First-principles data

Mn2Ga2O7 [Fd-3m] by r2SCAN => volume 9.4 Å³/atom
NaMgP [P63/mmc] by r2SCAN => energy of formation -0.63 eV/atom
TlBiSe2 [R3m] by r2SCAN => density 7.78 g/cm³, energy above competing phases 13 meV/atom, cohesive energy 2.85 eV/atom
ZrTe [P-6m2] by the RPA on formation and cohesion (on PBE's orbitals) => formation energy by the RPA -1.07 eV per atom, cohesive energy by the RPA 5.09 eV per atom
CuPd2F6 [P21/c] by r2SCAN => density 5.52 g/cm³, energy above competing phases 20 meV/atom, cohesive energy 3.46 eV/atom
TaOsIrZn [F-43m] by PBE => shear modulus 115 GPa, Young's modulus 300 GPa
CaPbSiO5 [P-1] by r2SCAN => bulk modulus 107 GPa
WO2(TeO3) [C2] by r2SCAN+D4 => exfoliation energy 24.5 meV/Å²